Computed values

ordered In0.75Al0.25Sb0.5As0.5 (space group C2), (100) in-plane biaxial strain of +1.6% by HSE06 hybrid DFT => calculated smallest direct gap 0.430 eV
ordered ZnGa0.5Al1.5O4 (space group R-3m) by DFT (PBEsol) => electron effective mass 0.32 m_e
Mo6PtAl (space group P-4m2), under uniaxial strain of -3% in the [100] direction by SevenNet-0 (machine-learned potential) => volume 15.4 Å³/atom
LaAs3O9 (space group C2221) by r2SCAN meta-GGA => electron effective mass 0.66 m_e
WMoIrPt (space group Pmm2), +2% axial strain along [001] at fixed cross-section by r2SCAN meta-GGA => mean distance to the nearest neighbour 2.747 Å, shortest distance from Mo to its first shell of neighbours 2.741 Å, longest distance from Mo to its first shell of neighbours 2.851 Å
PdNiB2 (space group Pmn21) by DFT (PBEsol) => density of states within about 0.2 eV of the Fermi level 0.380 states/eV per atom
δ-Pd2Al3, (11-20) in-plane biaxial strain of +3% by DFT (PBEsol) => volume 16.3 Å³/atom
Sn2PbSi (space group P-4m2) by PW91 => volume 33.8 Å³/atom